DFT results

Compound & Symmetry & Case & Theory & Result \\
\hline
WPd3 & Pmmn & - & hybrid DFT (HSE06) & density of states within about 0.2 eV of the Fermi energy 0.478 states/eV per atom \\
Cu8Al3 & C2/m & (100) facet, slab thickness = 11.9 Å & r²SCAN+D3(BJ) & density of states within about 0.2 eV of the Fermi energy 0.359 states/eV per atom \\
V4Ru3Co & P4/mmm & (110) surface, 6.3 Å film & DFT-PBEsol & density of states within about 0.2 eV of the Fermi energy 1.038 states/eV per atom; DOS spin polarization near E_F 9.22 %; max. atomic spin moment m_s 1.012 μ_B \\
SrAu6Si & R-3m & - & DFT (r2SCAN) & density of states within about 0.2 eV of the Fermi energy 0.329 states/eV per atom \\
Sc2RhGa3 & P63/mmc & (10-10) facet, slab thickness = 4.5 Å & hybrid DFT (HSE06) & density of states within about 0.2 eV of the Fermi energy 0.436 states/eV per atom \\
LaZn2As2 & P-3m1 & - & hybrid DFT (HSE06) & density of states within about 0.2 eV of the Fermi energy 0.308 states/eV per atom \\
Hf2ZrRhAu2Al3 & Amm2 & (010) facet, slab thickness = 5.8 Å & hybrid DFT (HSE06) & density of states within about 0.2 eV of the Fermi energy 0.464 states/eV per atom \\
Pt2NiCuAl6 & P3m1 & - & DFT-PBEsol & density of states within about 0.2 eV of the Fermi energy 0.202 states/eV per atom; G_VRH 81.86 GPa; aggregate Young's modulus Y (VRH) 206.3 GPa; C11 241.2 GPa; C12 94.84 GPa; C13 79.66 GPa \\